Simulation summary

At the ωB97M-V (PySCF) level, the oxidative addition of the H3Si–Cl bond to AlBr shows a ΔEr of -117.86 kJ mol⁻¹.
According to CCSD(T) (PySCF, basis: cc-pV(T+d)Z), the insertion of AlH into the H3Si–OH bond has a ΔEr of -162.77 kJ mol⁻¹.
According to CCSD(T) (Psi4, basis: cc-pV(T+d)Z), the oxidative addition of the H3Si–Cl bond to GaH has a ΔEr of -106.68 kJ mol⁻¹.
At the CCSD(T) (PySCF, basis: cc-pV(T+d)Z) level, the insertion of Al(CH3) into the H3Si–OH bond shows a ΔEr of -162.79 kJ mol⁻¹.
According to ωB97M-V (Psi4), the insertion of GaBr into H3C-SiH3 has a ΔEr of 10.87 kJ mol⁻¹.
At the MP2 (Psi4, basis: jun-cc-pV(Q+d)Z) level, the insertion of SiHF into the H3Si–PH2 bond shows a ΔEr of -200.09 kJ mol⁻¹.
According to MP2 (PySCF, basis: jun-cc-pV(Q+d)Z), the oxidative addition of the FH2Si–Cl bond to GeH(NH2) has a ΔEr of -55.37 kJ mol⁻¹.
According to CCSD(T) (PySCF, basis: cc-pV(T+d)Z), the insertion of GeH2 into the H3Si–SiH3 bond has a ΔEr of -176.58 kJ mol⁻¹.
According to CCSD(T) (PySCF, basis: cc-pV(T+d)Z), the insertion of Al(CH3) into the H3Si–OCH3 bond has a ΔEr of -159.36 kJ mol⁻¹.
According to CCSD(T) (PySCF, basis: cc-pV(T+d)Z), the insertion of AlF into the H3Si–SiH2OH bond has a ΔEr of -45.61 kJ mol⁻¹.
According to MP2 (PySCF), the oxidative addition of the H3Si–F bond to AlF has a ΔEr of -115.86 kJ mol⁻¹.